With LDA, we obtain for Cu₄TeSeS₆ (No. 1) (remark: doubtful: it includes the strain energy of another functional's geometry) a formation energy from the elements of -0.2 eV/atom.